DFT results

Calculations on the electron-impact fragmentation of SnOBr₂ gas into the cation SnBr₂⁺ and the atomic anion O⁻ with PBE0-D3(BJ)//ωB97X-D3(BJ) (remark: not checked against measurements) yield an Eth (thermochemical, 0 K) of 10.29 eV.

With PW6B95-D3(BJ)//ωB97X-D3(BJ), we obtain for the gas-phase reaction Hf(CH3O)(MeCp)2(CH3) + B(OH)(OSiH3)2 → Hf(OB(OSiH3)2)(MeCp)2(CH3) + CH3OH (second reactant: a molecular model of boron's hydroxyl; surface modeled: silica) (remark: not checked against measurements) a ΔH_rxn at 298 K of -24.9 kJ mol⁻¹.

With DFT (PBEsol), we obtain for RP Ba₂TiO₄ ((001) film at 0% biaxial strain, space group Fmm2, the ideal Ruddlesden-Popper cell's axes a ≤ b) (remark: not checked against measurements; functionals disagree on whether it's polar; the cell is polar, so this may be a frozen ferroelectric's response) an ionic polarization calculated from formal charges of 7.0 μC cm⁻².

Calculations on a free-standing (111) film of 8 cation layers cut from polar orthorhombic (Pca21) HfO2 (polar axis c, with 1 × (OH⁻ added on the positive face and H⁺ added on the negative face) per 45 Å² cell) with r2SCAN+rVV10 (remark: the same calculation in HSE06 missed its lab check; sensitive to the arrangement of H; the k-mesh can miss a band edge) yield an ionisation energy I from bulk Ev at the surface with positive bound charge of 7.13 eV and a bulk-based ionization potential (IP) of the negative polar face of 6.42 eV.

With ωB97M-V//ωB97X-D3(BJ), we obtain for the gas-phase dissociation CoCp(CNMe)⁺ → CoCp + CNMe⁺ (CNMe: methyl isocyanide) (remark: not checked against measurements) a dissociation energy at 0 K of 7.24 eV.

With transition-state theory on HSE06-D3(BJ)//r2SCAN+rVV10, we obtain for the reaction O-H* + Ru(tmm)(CO)3 → O-Ru(CO)3(tmm·H)* (Ru(tmm)(CO)3 = tricarbonyl(trimethylenemethane)ruthenium) at a full inhibitor layer of ethanol (bound by EtOH + OH* → C2H5O* + H2O; 5.4 per nm²), less one molecule per cell, on a-Al₂O₃ (7.2 OH/nm²) (1.11 nm² surface unit cell, gas-phase pressure of 10 Pa) (remark: not checked against measurements; one patch of a glass that a learned potential made; the product can fall back, so it assumes a further step that takes 1 s; the slab has a lower form; with estimated vibrations) a log10(net TOF / s⁻¹) at 150 °C, without competing reactions of -36.4, a log10(net TOF / s⁻¹) at 250 °C, without competing reactions of -32.1 and a log10(net TOF / s⁻¹) at 350 °C, without competing reactions of -29.2.

Calculations on lithium- and phosphorus-codoped wurtzite AlN, with 4.17% and 4.17% of cation sites occupied, respectively (stress-free, Al₄₄Li₂P₂N₄₈ SQS supercell, one configuration) with HSE06 hybrid DFT (remark: this method missed its lab check) yield a calculated band gap (counting any defect levels) of 4.58 eV.

With r2SCAN+rVV10, we obtain for SiH2Me2 adsorbed on bare Cu(111) (coverage 1.14 per nm², intact) a net Bader charge of the adsorbate of -0.02 e and a Φ(with adsorbate) − Φ(without adsorbate) of -0.83 eV.

Calculations on the gas-phase dissociative electron attachment e⁻ + RhCp(CO)(PF3) → Rh(CO)(PF3) + Cp⁻ with r2SCAN-D4//ωB97X-D3(BJ) (remark: not checked against measurements) yield an Eth (thermochemical, 0 K) of 2.08 eV.

Calculations on the reaction Mo(cht)(CO)3 → C10H7MoO3* + H* (by C-H scission; Mo(cht)(CO)3 = tricarbonyl(cycloheptatriene)molybdenum) on native copper oxide modeled as Cu₂O(100) with 5.6 bridging OH nm⁻² (surface cell area 1.43 nm²) with r2SCAN+rVV10 yield a Bader atomic charge of the Cu atom taking part in the reaction, at the transition state of 0.57 e, a Bader atomic charge of the O atom taking part in the reaction, at the transition state of -1.18 e, a Bader atomic charge of the C atom taking part in the reaction, at the transition state of -0.40 e and a Bader atomic charge of the H atom taking part in the reaction, at the transition state of 0.40 e.

Calculations on interstitially dissolved F in the subsurface region of NiSi(111) terminated by Ni and Si (axes b < a < c, the most weakly bound atom of an adsorbed layer of 5.2 F atoms/nm² (4 per cell), with the others left on the surface, most stable site up to 2.15 Å deep) with rev-vdW-DF2 (remark: metastable, as a structure with another adatom moved lies lower) yield a F vibrational frequency (lowest of three modes, frozen lattice) of 206 cm-1, a ν_mid(F) (middle of 3 modes, fixed host) of 297 cm-1 and a highest of the three F normal-mode frequencies in a rigid host of 452 cm-1.

With r2SCAN+rVV10//rev-vdW-DF2, we obtain for the reaction Pt(CH3)2(Cp)* → Pt(CH3)2* + (Cp)* on Si-terminated PtSi(011) (axes b < a < c) (remark: this method puts whole depositions too far uphill; a pose with a barely broken bond is lower) a ΔE_rxn (species adsorbed separately) of -0.66 eV.

Calculations on HfCl4 adsorbed on a full inhibitor layer of ethanol (bound by EtOH → C2H5O* + ½ H2; 5.4 per nm²) on clean Co(0001) surface (1.47 nm² surface unit cell, gas-phase pressure of 10 Pa) with transition-state theory on r2SCAN+rVV10 (remark: not checked against measurements; it binds more strongly between the inhibitors; rates may be too high at low temperature; with estimated vibrations) yield a log10(θ) at adsorption-desorption equilibrium for the intact molecule, 250 °C, reactions ignored of -9.8.

With ωB97M-V/C-PCM//B3LYP-D4 with no outer waters, we obtain for the formation of [Ce(C₂O₄)(H₂O)₆]⁺ from [Ce(H₂O)₈]³⁺ and C₂O₄²⁻ in aqueous solution with release of 2 H₂O (ligand, in any protonation state: oxalate) (remark: the same calculation in ωB97M-V/SMD missed its lab check) a log10 of the complex formation constant at 25 °C of 23.8.

Calculations on thermal ALD of Mo3Si on Si-terminated Mo3Si(110) from MoH2Cp2, then SiH3Cl (doses: 10 Pa for 2 s then 100 Pa for 10 s, with 5 s purges) with a mean-field microkinetic model on optB88-vdW//rev-vdW-DF2 (worse than guessing on published processes) (remark: this model missed its lab check; growth from the precursor alone may be false; the model has no sink for the precursor's carbon, so any that stays limits growth; no growth of Mo3Si, with solid SiC favoured; that may be false, as this functional puts deposition too far uphill; not yet steady) yield a net growth per cycle of molybdenum at a deposition temperature of 400 °C of 0.0097 atoms/nm² and a net growth per cycle of silicon at a deposition temperature of 400 °C of 0.019 atoms/nm².

Calculations on the reaction Zn-O + H2O → Zn-OH + H-O of one molecule with one Zn-O bond in non-crystalline Zn₂SiO₄ (at one 2.09 Å bond picked for a low product, with the attacked Zn bonded to 4 O, and the leaving O to 1 Si and 2 Zn at angles of 97° and 137° to the bond) with r2SCAN+rVV10 (remark: not checked against measurements; a learned potential made the glass; the search is unsure in glasses with a metal) yield a reactant complex energy with respect to the isolated molecule and the empty glass of -1.11 eV.

Calculations on a fluorine substitutional on oxygen next to a magnesium substitutional on zinc in IGZO (InGaZnO₄) [P2/m] (Ga and Zn ordered in rows, charge +1, on the O site with 1 Zn at 1.98 Å and 3 In at 2.15 to 2.17 Å, atom: F with 1 Mg at 2.03 Å and 3 In at 2.34 to 2.36 Å, part of the defect) with r2SCAN ΔSCF (remark: such values missed their lab check, which had only other elements) yield a F 1s core-level binding energy shift relative to substitutional F on the O site in charge state +1 of 0.23 eV, an initial-state term of ΔEB(F 1s) (reference: F on the O site, defect charge +1) of 0.01 eV and a final-state screening term in ΔEB(F 1s) relative to F_O(q = +1) of 0.22 eV.

With HSE06 ΔSCF on r2SCAN+rVV10 geometries, we obtain for a C atom (in C7H14HfN3; bonded to 3 H and N; one of 2 alike) of the adsorbed product of the step N-Hf(C5H5)(NMe2)2* + N2H4 → N-Hf(C5H5)(NMe2)(NHNH2)* + HNMe2 (earlier: HfCp(NMe2)3 binds at N-H and loses NMe2 as HNMe2) on β-Si₃N₄(0001) surface with 6.0 NH₂ and 6.0 NH groups per nm² (areal coverage of 0.67 per square nanometer) (remark: not checked against measurements; the product may have lower forms) a C 1s core-level shift relative to C bonded to 3 H and one N in gas-phase CpHf(NMe2)3 of -1.14 eV.

Calculations on the band of the antisymmetric Si-H stretch of SiH3 bonded to Si (one mode per cell) at the reacting site after the step Si2H6(g) → Si2H5* + H* (at an adatom and the nearest rest atom (bare Si and bare Si)) on clean Si(111)-2×2 with adatoms (1.5 nm² surface cell) with r2SCAN+rVV10 (remark: the product may have lower forms) yield a harm. freq. of 2211 cm-1, a band position with Morse anharmonic correction of 2133 cm-1 and a harmonic frequency of the deuterated isotopologue (D replacing H) of 1597 cm-1.

With harmonic transition-state theory on rev-vdW-DF2, we obtain for formation of cyclo[C(CHCH)CHCHCHCH]* and H* from cyclo[C(CHCH₂)CHCHCHCH]* on the Mo(110) facet (remark: this method missed its lab check on barriers) a lg(k_fwd/s⁻¹) at 200 °C of 6.7, a lg(k_fwd/s⁻¹) at 300 °C of 7.8, a lg(k_fwd/s⁻¹) at 400 °C of 8.6 and a log₁₀(k_−1/s⁻¹), reverse step, per site with θ = 1 for each reacting adsorbate, T = 300 °C of 3.2.

Calculations on one Ar atom in Si₃₂P₄O₇₄ supercell representing PSG with Si/P = 8 (in the ring of 11 Si, 1 P and 12 O forming one cell's limiting constriction, whose centre lies 2.11 Å from the nearest atom of the undistorted network, shortest contact 2.59 Å for Ar···O) with r2SCAN on r2SCAN+rVV10 geometries (remark: not checked against measurements; the glass is a bond-switching model) yield a permeation barrier (highest point on the lowest-barrier path through the glass, relative to the free gas) of 1.23 eV and a diffusion activation energy ED (maximum along the most favourable pathway through the glass, measured from the most stable site) of 1.32 eV.

Calculations on a Si atom (bonded to 4 N at 1.72 to 1.91 Å; 4.4 Å into the amorphous Si3N4 from the interface) in a stack of a-Al₂O₃ on a-Si₃N₄ with HSE06 hybrid DFT (remark: one small model of the interface) yield an IAO partial charge on Si in the ground state of 1.46 e.

Calculations on iPrOH adsorbed on bare Ti(0001) (adsorbed without dissociation, 0.84/nm²) with r2SCAN+rVV10 (remark: the slab's magnetism is unchecked; the slab's magnetism is probably much exaggerated; at best metastable, as a reacted form is lower in r2SCAN+rVV10) yield a Φ(with adsorbate) − Φ(without adsorbate) of -0.95 eV and an unsigned net spin moment of the adsorbate by Hirshfeld population analysis of 0.35 μB.

Calculations on CaCdGe [P6̄2m] (r2SCAN-optimized geometry) with r2SCAN + spin-orbit coupling + Boltzmann transport with a constant mean free path (remark: the same calculation in r2SCAN missed its lab check; its Fermi surface is small, so slight doping could change this greatly; a component's sign depends on the scattering that is assumed) yield an ordinary RH (B ∥ a, B → 0, 295 K) of -14.4 ×10⁻¹⁰ m³/C, an ordinary Hall coefficient R0 in the low-field limit (T = 295 K, H ∥ c, negative for electrons) of -185 ×10⁻¹⁰ m³/C and an ordinary RH at 295 K (low-field limit, directional average, negative if electron-like) of -71.1 ×10⁻¹⁰ m³/C.